Within HSE06 hybrid DFT, a F–Ge defect pair (F_{i}–Ge_{Zr}) in m-ZrO2 (charge 0, spin 1/2, about C1 symmetry, nucleus: Zr with 8 O at 2.05 to 2.38 Å, 2.23 Å from the atom with the most spin) (remark: a lower, rearranged state exists) is found to have a ⁹¹Zr nuclear quadrupole coupling constant (NQCC) of 26.8 MHz, an electric field gradient asymmetry parameter of 0.76, a N↑ − N↓ in the atom's Voronoi cell of -0.015 electrons, a s-orbital spin population in the atom's PAW sphere of -0.003 electrons, an integrated p spin density inside the atomic PAW sphere of -0.001 electrons and a d contribution to the site's PAW-sphere spin magnetisation of -0.011 electrons.
A Mg–F defect pair (MgHf–FO) in hafnium zirconium oxide (HfZrO4) (Pc) (polar orthorhombic phase, Hf and Zr in alternate (001) planes, charge 0, spin 1/2, on the O site with 1 Hf and 2 Zr at a mean 2.11 Å, about C1 symmetry, nucleus: Zr with 7 O at 2.01 to 2.27 Å, 2.27 Å from the atom with the most spin) was studied in r2SCAN on HSE06 geometries (remark: this charge is never the stable one), where its ⁹¹Zr nuclear quadrupole coupling constant (NQCC) equals -32.5 MHz and its N↑ − N↓ in the atom's Voronoi cell equals -0.011 electrons.